Computed values

1. (100) face of silicon in the 2×1 reconstruction, with each dimer passivated by one NH<sub>2</sub> and one H and NH<sub>2</sub> confined to one side of the row, etch step (*Si)2(*SiH)Si(NH2) + H2O(g) → (*Si)2(*SiH)Si(OH) + NH3(g) (H2O replacing NH2), 1.18 nm² cell: RPBE//r2SCAN+rVV10 (remark: r2SCAN+rVV10 missed its lab check on barriers) activation barrier (from the adsorbed state) 1.01 eV, transition-state energy (relative to the separated reactants) 0.82 eV, reverse barrier (from the adsorbed products) 0.94 eV
2. α-cristobalite SiO<sub>2</sub>(101) with 4.9 single Si-OH groups per nm², etch step (*CH2)(*O)2SiF + H2O(g) → (*O)2SiF(OH) + *CH3 (H2O breaking the Si-C back bond; CH2 in place of one of the site's O neighbours), 1.63 nm² cell: ωB97M-V//r2SCAN+rVV10 (remark: r2SCAN+rVV10 missed its lab check on barriers) activation barrier (from the adsorbed state) 2.58 eV, transition-state energy (relative to the separated reactants) 2.04 eV, reverse barrier 2.11 eV